cinnabar-type HgSe, temperature: 600, bands: hse06, carriers: electrons, doping: 19 / perturbation theory (r2SCAN) / electronic relative permittivity ε_el provided to AMSET 10.1
NaCu3HfSe4 in P-43m, temperature: 900, bands: hse06, carriers: electrons, doping: 19 / perturbation theory (r2SCAN) / electronic relative permittivity ε_el provided to AMSET 5.8
Cu3Au3Ta2Se8 in R3m, temperature: 600, bands: hse06, carriers: holes, doping: 19 / perturbation theory (r2SCAN) / electronic relative permittivity ε_el provided to AMSET 7.0
PbSn2GeTe4 in Pm / perturbation theory (r2SCAN) / electronic relative permittivity ε_el provided to AMSET 19.5
trigonal Mg3Sb2 / perturbation theory (r2SCAN) / electronic relative permittivity ε_el provided to AMSET 11.3
Rb2GaAlSn4 in Cc, temperature: 600, bands: hse06, carriers: holes, doping: 19 / perturbation theory (r2SCAN) / electronic relative permittivity ε_el provided to AMSET 19.9
ZrSn2Se4 in Pbam / perturbation theory (r2SCAN) / electronic relative permittivity ε_el provided to AMSET 9.9
BaSrMgP2 in Cmc21 / perturbation theory (r2SCAN) / electronic relative permittivity ε_el provided to AMSET 7.4
KInSb4 in C2, temperature: 600, bands: hse06, carriers: electrons, doping: 19 / perturbation theory (r2SCAN) / electronic relative permittivity ε_el provided to AMSET 11.5
GeAsTe in Pnna, temperature: 600, bands: hse06, carriers: electrons, doping: 19 / perturbation theory (r2SCAN) / electronic relative permittivity ε_el provided to AMSET 10.3
NaAlAs4 in Pnma, temperature: 600, bands: hse06, carriers: electrons, doping: 19 / perturbation theory (r2SCAN) / electronic relative permittivity ε_el provided to AMSET 10.4
ordered GeTe0.5Se0.5 in R3m, temperature: 900, bands: hse06, carriers: electrons, doping: 19 / perturbation theory (r2SCAN) / electronic relative permittivity ε_el provided to AMSET 29.6